[DFT (LDA)] Si₄C₃Ge in Pm, #6: density of states within about 0.4 eV of the Fermi level = 0.096 states/eV per atom
[DFT-PBEsol] In₂Al₂N₃P in Pm, #6, neutral P interstitial (Pᵢ), supercell size: 32 atoms: density of states within about 0.4 eV of the Fermi level = 0.107 states/eV per atom